DFT results

r2SCAN with HSE06 band edges predicts that an aluminum substitutional on germanium in Sr$_2$GeO$_4$ (No. 70) (in the growth that favours it most) has a formation energy in the 0 charge state with the Fermi level at the valence band maximum of 1.18 eV and a formation energy in the -1 charge state with the Fermi level at the valence band maximum of 3.16 eV.
r2SCAN with HSE06 band edges gives a chlorine substitutional on oxygen in Ba$_2$P$_2$TeO$_9$ (No. 2) (site 2i at 0.04 0.71 0.35, in the growth that favours it most) (remark: further charges may be stable) a formation energy in the +1 charge state with the Fermi level at the valence band maximum of -0.68 eV.
r2SCAN with HSE06 band edges predicts that a terbium substitutional on sodium in Sn$_2$Na$_3$ClF$_6$ (No. 167) (site 12c at 0 0 0.18, in the growth that favours it most) (remark: further charges may be stable) has a formation energy in the +1 charge state with the Fermi level at the valence band maximum of -0.09 eV.
r2SCAN with HSE06 band edges gives antisite cadmium on the magnesium sublattice in Cd$_3$MgO$_4$ (No. 47) (in the growth that favours it most) (remark: Its formation energy is below zero at every Fermi level, so either the crystal takes up this defect in bulk, or a competing phase that would limit it isn't listed) a formation energy in the 0 charge state with the Fermi level at the valence band maximum of -0.55 eV.
r2SCAN+rVV10 with HSE06 band edges predicts that antisite tellurium on the oxygen sublattice in Ba$_2$OTe (No. 129) (in the growth that favours it most) (remark: further charges may be stable) has a formation energy in the 0 charge state with the Fermi level at the valence band maximum of 3.58 eV.
r2SCAN with HSE06 band edges gives a manganese substitutional on aluminum in defect-spinel Al$_2$S$_3$ (site 8e at 0 0.25 0.2, in the growth that favours it most) (remark: further charges may be stable) a formation energy in the -1 charge state with the Fermi level at the valence band maximum of 1.35 eV.
r2SCAN+rVV10 with HSE06 band edges gives antisite antimony on the nitrogen sublattice in Sr$_3$Ba$_3$Sb$_2$N$_2$ (No. 194) (in the growth that favours it most) a formation energy in the +1 charge state with the Fermi level at the valence band maximum of 3.13 eV and a formation energy in the 0 charge state with the Fermi level at the valence band maximum of 3.37 eV.
r2SCAN with HSE06 band edges gives an aluminum substitutional on titanium in TiBaF$_6$ (No. 166) (in the growth that favours it most) (remark: further charges may be stable) a formation energy in the 0 charge state with the Fermi level at the valence band maximum of 0.66 eV and a formation energy in the -1 charge state with the Fermi level at the valence band maximum of 3.45 eV.
r2SCAN with HSE06 band edges predicts that a magnesium substitutional on scandium in Sc$_4$Ba$_3$O$_9$ (No. 166) (site 6c at 0 0 0.28, in the growth that favours it most) has a formation energy in the 0 charge state with the Fermi level at the valence band maximum of 1.28 eV and a formation energy in the -1 charge state with the Fermi level at the valence band maximum of 2.08 eV.
r2SCAN with HSE06 band edges predicts that a silicon substitutional on vanadium in brannerite-type V$_2$ZnO$_6$ (in the growth that favours it most) has a formation energy in the +2 charge state with the Fermi level at the valence band maximum of 0.36 eV, a formation energy in the 0 charge state with the Fermi level at the valence band maximum of 2.64 eV and a formation energy in the -1 charge state with the Fermi level at the valence band maximum of 3.93 eV.
r2SCAN with HSE06 band edges predicts that a hydrogen interstitial in Ba$_3$BO$_3$As (No. 194) (in the growth that favours it most) has a formation energy in the +1 charge state with the Fermi level at the valence band maximum of 0.16 eV.
r2SCAN with HSE06 band edges predicts that a scandium substitutional on magnesium in TiAl$_2$MgO$_6$ (No. 146) (in the growth that favours it most) (remark: further charges may be stable) has a formation energy in the 0 charge state with the Fermi level at the valence band maximum of 0.41 eV.
r2SCAN with HSE06 band edges predicts that a manganese substitutional on calcium in zircon-type CrCaO$_4$ (in the growth that favours it most) has a formation energy in the +1 charge state with the Fermi level at the valence band maximum of -0.34 eV and a formation energy in the 0 charge state with the Fermi level at the valence band maximum of 1.64 eV.
r2SCAN with HSE06 band edges predicts that K on Ba's site in Ba2Y2O5 (C2/m) (in the growth that favours it most) has a formation energy in the 0 charge state with the Fermi level at the valence band maximum of 0.85 eV.
r2SCAN with HSE06 band edges gives C on N's site in Y3ONS2 (C2/m) (in the growth that favours it most) a formation energy in the +2 charge state with the Fermi level at the valence band maximum of 0.33 eV.
r2SCAN with HSE06 band edges gives a cobalt substitutional on barium in Ba$_4$B$_2$ON$_4$ (No. 64) (site 8f at 0 0.19 0.31, in the growth that favours it most) a formation energy in the +2 charge state with the Fermi level at the valence band maximum of 1.43 eV and a formation energy in the +1 charge state with the Fermi level at the valence band maximum of 1.83 eV.
r2SCAN with HSE06 band edges predicts that a niobium substitutional on zirconium in ZrF$_4$ (No. 14) (in the growth that favours it most) has a formation energy in the +1 charge state with the Fermi level at the valence band maximum of -5.28 eV, a formation energy in the 0 charge state with the Fermi level at the valence band maximum of 0.13 eV and a formation energy in the -1 charge state with the Fermi level at the valence band maximum of 7.18 eV.
r2SCAN with HSE06 band edges gives N on O's site in B-type Sc2O3 (C2/m) (site 2a at 0 0 0, in the growth that favours it most) a formation energy in the +2 charge state with the Fermi level at the valence band maximum of -0.56 eV.
r2SCAN with HSE06 band edges gives Sc on Mg's site in Mg3Al2Si3O12 (Ia-3d) (in the growth that favours it most) a formation energy in the 0 charge state with the Fermi level at the valence band maximum of 1.50 eV.
r2SCAN with HSE06 band edges gives a chlorine substitutional on oxygen in rhombohedral BiBaO$_3$ (No. 148) (in the growth that favours it most) (remark: further charges may be stable) a formation energy in the -1 charge state with the Fermi level at the valence band maximum of 3.34 eV.
r2SCAN with HSE06 band edges gives a niobium substitutional on titanium in TiBaO$_3$ (No. 20) (site 4a at 0.03 0 0, in the growth that favours it most) (remark: further charges may be stable) a formation energy in the +1 charge state with the Fermi level at the valence band maximum of -3.06 eV and a formation energy in the 0 charge state with the Fermi level at the valence band maximum of 0.44 eV.
r2SCAN with HSE06 band edges predicts that S on N's site in Zr3O3N2 (Cmcm) (in the growth that favours it most) has a formation energy in the +1 charge state with the Fermi level at the valence band maximum of -0.24 eV.
r2SCAN+rVV10 with HSE06 band edges gives a molybdenum substitutional on vanadium in V$_2$O$_5$ (No. 12) (in equilibrium with the phases into which the crystal would decompose) (remark: further charges may be stable) a formation energy in the +1 charge state with the Fermi level at the valence band maximum of -2.14 eV and a formation energy in the 0 charge state with the Fermi level at the valence band maximum of 0.42 eV.
r2SCAN+rVV10 with HSE06 band edges predicts that Mn on Ca's site in CaAcAgTe3 (P21/m) (in the growth that favours it most) (remark: further charges may be stable) has a formation energy in the +1 charge state with the Fermi level at the valence band maximum of 0.56 eV and a formation energy in the 0 charge state with the Fermi level at the valence band maximum of 0.36 eV.